cerium-doped {Y12}[Sc6Al2](Al12)O48 garnet was studied in ΔSCF with PBEsol, where its luminescence photon energy ħω_em equals 2.462 eV.